First-principles data

crystal	system	functional	remark	Zn 2p3/2 binding energy (referenced to the vacuum level of the adsorbate-free surface, calibrated to one measured line) [eV]
hydroxylated wurtzite ZnO(0001), with 5.6 bridging OH per nm²	surface Zn atom (bonded to 4 O; 1.3 Å below the adsorbate-free surface's top heavy atom; one of 4 alike) beside intact adsorbed SiF4, coverage 0.92 per nm²	HSE06 ΔSCF on r²SCAN+rVV10 geometries	its lab check passed, but had no case like this; the slab has an unscreened polarization field; the slab's own field lowers the top's lines by roughly 0.2 eV against the substrate's; its calibration, in a metal, may not carry over; a bond of the surface opens	1024.50